Simulation summary

PBE+D3(BJ) predicts that ZrVS4 (P-3m1) (+1% biaxial strain in the (0001) plane) has a maximum spin magnetic moment on a single atom of 1.033 Bohr magnetons, an energy difference ΔE with respect to the unstrained lattice of 1.936 meV/atom and an average in-plane stress (σxx + σyy)/2 (tensile > 0) of 1.550 GPa.

B3LYP gives Pb2FeNbO6 (Pmm2) (spins alternating (010) planes) a maximum spin magnetic moment on a single atom of 4.102 Bohr magnetons. Experiment gives PbFe0.5Nb0.5O3 (alloy, rhombohedral perovskite, R3) an ordered moment of 2.55 μB (polycrystal, for Fe, 4.2 K, neutron diffraction).